Calculated properties

compound	space group	case	method	remark	result
hydroxylated monoclinic HfO2(-111), with 2.3 terminal OH and 2.3 bridging OH per nm²	-	band of the bend of OH bonded to two Hf (the 2nd highest in wavenumber of 3 such; one mode per cell) at the reacting site after the step O-H* + Si2Cl6 → O-Si(SiCl3)Cl2* + HCl (SiCl3 = trichlorosilyl), 1.3 nm² cell	PBEsol	not checked against measurements; the product may have lower forms	infrared intensity (per cell, field normal to the surface) 0.3 km/mol
a-InGaZnO (In:Ga:Zn = 1:3:6)	-	O atom (bonded to 1 In and 3 Zn at 1.94 to 2.36 Å), melt-quench model no. 8, without defects	r2SCAN with semicore states	such values missed their lab check; a learned potential made the glass	quadrupole coupling C_Q of ¹⁷O -2.77 MHz
HfSe₂ monolayer capped by SnSSe (S-Sn-Se from the bottom), with the cap layer shifted 7/12 of the long in-plane cell diagonal from AbC CaB stacking	-	commensurate cell strained to a common lattice, A/B/C lettering from the lowest plane up, upper case for anions, AbC AbC at a shift of 1/3	r2SCAN+rVV10	not checked against measurements	energy relative to AbC AbC stacking 21.71 meV per unit cell; interlayer spacing between the facing atomic planes 3.203 Å; electrostatic potential step (vacuum above minus below) 236.2 mV
GaN	-	B_Ga–Zn_Ga pair, charge 0, spin 1/2, about C1 symmetry, nucleus: Zn with 4 N at 2.01 to 2.14 Å, part of the defect, 3.83 Å from the atom with the most spin	PBEsol on HSE06 geometries	the isotropic part lacks core polarization	isotropic ⁶⁷Zn hyperfine coupling a -2.17 MHz; axial ⁶⁷Zn hyperfine coupling b (A∥ = a + 2b) 0.56 MHz
initially bare monoclinic WO3(001), after adsorbing 5.5 HBr per nm²	-	1.08 nm² cell	r2SCAN+rVV10	-	shift of the vacuum level from the unmodified surface (against the potential deep in the slab) -0.19 eV
(111) face of silicon with all top-layer atoms singly terminated by OH	-	etch step (*Si)3Si(OH) + H2O(g) → (*Si)2Si(OH)2 + *SiH (H2O breaking the Si-Si back bond), 1.15 nm² supercell	HSE06-D3(BJ)//r2SCAN+rVV10	its k-points omit Γ, so the gap may be too wide	calculated gap of the thin slab with its surface states (before the step) 1.74 eV; highest occupied level of the slab (before the step, relative to vacuum) -4.92 eV; lowest unoccupied level of the slab (before the step, relative to vacuum) -3.18 eV; calculated gap of the thin slab with its surface states (at the transition state) 1.62 eV; calculated gap of the thin slab with its surface states (with the products adsorbed) 1.74 eV
cubic BN	-	O_N–V_B pair, charge +1, spin 3/2, about C3v symmetry, nucleus: O with 3 B at 1.55 Å, part of the defect, 2.81 Å from the atom with the most spin	HSE06	a state with opposed spins is lower; not HSE06's ground state	isotropic ¹⁷O hyperfine coupling a -9.14 MHz; axial ¹⁷O hyperfine coupling b (A∥ = a + 2b) -3.15 MHz; quadrupole coupling eQVzz/h of ¹⁷O 6.34 MHz; field-gradient asymmetry η 0.00; net spin on the atom (in its Voronoi cell) 0.057 electrons; net s spin on the atom (in its PAW sphere) 0.004 electrons
clean (100) facet of TiC	-	ordered monolayer of the amine C8H19N (R-NH2 → RNH2*, R = octyl), 5.36 molecules per square nanometre, with 1 in the computational cell	BEEF-vdW on rev-vdW-DF2 geometries	not checked against measurements	reaction energy per molecule (from the uncoated surface and the gas, negative if favourable) -0.94 eV; work function of the uncoated surface 4.64 eV
OH- and NH-covered beta-phase Si₃N₄(0001) (6.0 and 6.0 per nm², respectively)	-	N atom (in C11H24N3Zr; bonded to 2 C and Zr; N-C 1.45 Å, N-Zr 2.06 Å) of reacted ZrCp(NMe2)3 (turned into C11H24N3Zr (with H from the slab, on O)), coverage = 0.67/nm2	r2SCAN on r2SCAN+rVV10 geometries	the surface is metastable, as it has a lower form; other products may be lower	Bader charge of N (ground state) -1.27 e; Bader charge of N (with the core hole, counting its charge) -1.20 e; adsorbate's gain of Bader electrons with the core hole (which overstates the charge transfer) 0.09
near-interface O interstitial in the o-HfO₂(100)/a-SiO₂ stack	-	0.5 Å into the amorphous SiO2 from interface 1, bonded to 1 Hf + 1 O at charge +1, bonded to 1 Hf + 1 Si at charge -2, Fermi level at the VBM of orthorhombic HfO2, against O2 molecules	HSE06	one site in one model; not checked against measurements	formation energy (charge +1) -0.81 eV; formation energy (charge 0) 1.27 eV; formation energy (charge -1) 3.75 eV; formation energy (charge -2) 5.29 eV
α-Al₂O₃(0001) bearing 15.3 bridging OH per nm² (hydroxylated)	-	reaction O-H* + (O)2InMe* → (O)3In* + CH4 (later ligand exchange; following O-H* + InMe3 → O-InMe2* + CH4 and then O-H* + O-InMe2* → (O)2InMe* + CH4; the grafted In is bonded to two O and one OH of the surface), 1.37 nm² surface cell	r2SCAN+rVV10	-	highest occupied level of the slab (before the step, relative to vacuum) -5.42 eV; lowest unoccupied level of the slab (before the step, relative to vacuum) -0.85 eV; change in the cell's outward dipole (at the transition state, from the surface before the step) 0.09 e Å
Y-doped monoclinic ZrO₂ (P21/c) with Y on 12.5% of cation sites and charge-compensating vacancies on 3.12% of O sites	-	film constrained in plane to the (001) net of the polar phase, biaxially strained by -2%, own lowest-energy orientation, alloy modeled by one Zr₂₈Y₄O₆₂ SQS	HSE06 on r2SCAN+rVV10 geometries	not checked against measurements; a more distorted form of the stress-free polar phase is lower	energy relative to the polar Pca21 film -40.0 meV per formula unit
3C-SiC	F4̄3m, no. 216	point defect Sc_Si, 3C polytype, charge 0, spin 1/2, about C3v symmetry, nucleus: C with 3 Si at 1.87 Å and 1 Sc at 2.17 Å, with the most spin	r2SCAN on HSE06 geometries	in a test radical the isotropic part was over 25% off the all-electron value	isotropic ¹³C hyperfine coupling a 93.4 MHz; axial ¹³C hyperfine coupling b (A∥ = a + 2b) 52.8 MHz
elimination of one CH₃CH(CH₂)CH₃ ligand from surface-bound Al(CH₃CH(CH₂)CH₃)2(ethylcyclopentadienyl), leaving Al(CH₃CH(CH₂)CH₃)(ethylcyclopentadienyl)* and CH₃CH(CH₂)CH₃* on the Al-terminated (101̄1) face of Ni₂Al₃	-	-	RPBE//rev-vdW-DF2	this method puts whole depositions too far uphill; an adsorbate's ring lies on the surface, and has nearly left its metal	reaction energy (each species adsorbed separately) -0.57 eV
amorphous GeO₂ network	-	reaction Ge-O + HCl → Ge-Cl + H-O of one molecule with one Ge-O bond, breaking one 1.75 Å bond, chosen for its low saddle-point energy, between an attacked Ge with 4 O ligands and a leaving O linking 2 Ge at an angle of 128°	r2SCAN on r2SCAN+rVV10 geometries	not checked against measurements; a learned potential made the glass	energy of the molecule beside the bond before it reacts (relative to the free gas and the empty glass) -0.25 eV
gaseous AlCl2(PH3)	-	name: dichloro(phosphine)aluminium	binary-encounter-Bethe (BEB) theory on Hartree-Fock orbitals with an ωB97M-V threshold	this method missed its lab check	peak total electron-impact ionization cross section 14.1 Å²
ordered Hf₀.₅Zr₀.₅O₂	Pc, no. 7	point defect Fe_Hf, M_tot = 4 μ_B at q = +2, M_tot = 5 μ_B at q = +1, metastable state at q = +2	HISS	the same atoms are lower as another defect; may be a broken-symmetry spin state; the spin is unsure; such values missed their lab check	relaxation energy (charge +2, from the geometry of charge +1) 1.29 eV; Huang Rhys factor (charge +2, from the geometry of charge +1) 40; effective phonon energy (charge +2, along the +2/+1 configuration coordinate) 28 meV; relaxation energy (charge +1, from the geometry of charge +2) 1.42 eV; Huang Rhys factor (charge +1, from the geometry of charge +2) 42; effective phonon energy (charge +1, along the +2/+1 configuration coordinate) 30 meV
AlN	-	point defect Alᵢ, M_tot = 0 μ_B at q = +3, M_tot = 1 μ_B at q = +2, metastable state at q = +2	r²SCAN	one charge is never the lowest (negative U)	mass-weighted displacement ΔQ between the charge states (+3/+2) 5.23 amu^½ Å; largest displacement of an atom between the charge states (+3/+2) 0.64 Å
Y-doped Σ5 (001) twist grain boundary in fcc Cu	-	solute concentration at the boundary of 1 atom/0.64 nm²	PBEsol	only its sign in r2SCAN was checked against measurements	Rice-Wang change in the work of separation per solute atom (negative if embrittling) (solute at its most stable site on either fracture surface) -0.69 eV
reaction Ru(chd)(CO)3* → Ru(chd)(CO)2* + CO* on Al-terminated RuAl(100) precovered with 6.2 CH3 per nm²	-	1.61 nm² cell, chd: 1,3-cyclohexadiene	harmonic transition-state theory on rev-vdW-DF2	this method missed its lab check on clean surfaces' barriers; may be too fast, as any rise to the separated fragments isn't counted	log10 of the forward rate constant in s⁻¹ (200 °C) -7.3; log10 of the forward rate constant in s⁻¹ (300 °C) -4.3; log10 of the forward rate constant in s⁻¹ (400 °C) -2.2; log10 of the reaction probability per collision from the gas (300 °C, if the layer doesn't block it) -17.4
WN	Pm3̄m, no. 221	point defect Ga_W	r²SCAN	not checked against measurements	solution energy (against bulk Ga and bulk W) 2.72 eV
aqueous [MoO2(C6H4O2)2]²⁻	-	distorted octahedral, singlet, ligand bound by 4 phenolic O; ligand, in any protonation state: catecholate	B3LYP-D4/C-PCM with no outer waters	-	shortest bond length from Mo to the ligand's phenolic O 2.003 Å; longest bond length from Mo to the ligand's phenolic O 2.156 Å; bond length from Mo to oxo 1.737 Å
Zn(C2H5)2 adsorbed on Mo(110) precovered with 2.3 acac per nm²	-	1.75 nm² cell, acac: acetylacetonate	RPBE//rev-vdW-DF2	the same calculation in rev-vdW-DF2 missed its lab check on clean surfaces; it may split as it lands; an adsorbed state may be short-lived; the layer has a lower arrangement that the search missed; the clean surface's cell may differ in width	change in adsorption energy from the clean surface (positive if weaker) 1.22 eV
α-cristobalite SiO₂(101) with a single-silanol density of 4.9 nm⁻²	-	band of the Si-O stretch of O bonded to Hf and Si (mixed with the Hf-O stretch of O bonded to Hf and Si; one mode per cell) at the reacting site after the step O-Hf(C5H5)(NMe2)(OH)* + H2O → O-Hf(C5H5)(OH)2* + HNMe2 (earlier: HfCp(NMe2)3 binds at O-H and loses NMe2 as HNMe2, then H2O replaces the grafted group's NMe2 with OH, releasing HNMe2), 1.6 nm² supercell	rev-vdW-DF2	the product may have lower forms	mean length of the stretching bonds 1.611 Å
interstitial-type H defect near the boundary of non-crystalline Al₂O₃ on non-crystalline Si₃N₄	-	4.6 Å inside a-Al₂O₃ from interface 1, coordinated by 1 O (q = +1) or 1 Al (q = -1), E_F = E_V of a-Si₃N₄, H₂ molecule reference	r²SCAN	one site in one model; its depth differs with its charge; not checked against measurements	formation energy (charge +1) -0.24 eV
baddeleyite (ZrO₂)	-	Ga_Zr–Ge_Zr pair, charge 0, spin 1/2, about C1 symmetry, nucleus: Ge with 6 O at 1.87 to 2.00 Å, part of the defect, 1.88 Å from the atom with the most spin	r2SCAN on HSE06 geometries	a lower, rearranged state exists	quadrupole coupling eQVzz/h of ⁷³Ge -10.8 MHz; net spin on the atom (in its Voronoi cell) -0.008 electrons
bilayer of H-MoSTe (Te-Mo-S from the bottom) on MoSe2 in AbA AbA stacking	-	stacking order: bottom → top, anions: uppercase, in-plane lattices: strained to match	optB86b-vdW	not checked against measurements; sensitive to the choice of valence shells	energy relative to AbA BcB stacking 67.15 meV per unit cell; interlayer spacing between the facing atomic planes 3.957 Å
isolated Co adatom at the A step of stepped Ir(111) (square microfacet)	-	-	r2SCAN+rVV10	this method missed its lab check on metal adatoms	adsorption energy at the step's foot, from the free atom (negative if bound) -5.321 eV
an O dangling bond (backed by one Si) near the interface of SiO2 on Si0.5Ge0.5(001) strained to Si	-	5.3 Å into the amorphous SiO2 from interface 1, total charge 0, reaction: O-H + H′2 → O-H′ + HH′	HISS	one path at one site in one model; the reactants have a lower arrangement; the same calculation in HSE06 missed its lab check	energy of the initial state relative to the neutral passivated site alone and H2 in the gas 0.12 eV
BeO	P6₃mc, no. 186	wurtzite, uniaxial tension along [101̄0], all other stress components relaxed	r²SCAN	not checked against measurements	engineering tensile strain at the peak stress 13.2 %
freestanding (010)-oriented ZrO₂ thin film 6 cation layers thick, cut from the ferroelectric orthorhombic Pca2_1 phase	-	c is the polar axis, 2×1 in-plane supercell, bare, 1 Si on Zr sites per 54 Å² cell, in the outermost cation layer	one-shot HSE06 on r2SCAN+rVV10 orbitals and geometries	not checked against measurements	solution energy (taking up α-cristobalite and giving off monoclinic ZrO2) -0.165 eV per Si
beta-Ga₂O₃	-	point defect Mo_Ga, charge 0, spin 3/2, on the Ga site with 6 O at a mean 2.00 Å, about Cs symmetry, nucleus: O with 2 Ga at 1.82 Å and 1 Mo at 2.06 Å, 2.06 Å from the atom with the most spin	PBEsol on HSE06 geometries	-	isotropic ¹⁷O hyperfine coupling a 1.43 MHz; axial ¹⁷O hyperfine coupling b (A∥ = a + 2b) -1.92 MHz; quadrupole coupling eQVzz/h of ¹⁷O 5.80 MHz; net spin on the atom (in its Voronoi cell) 0.102 electrons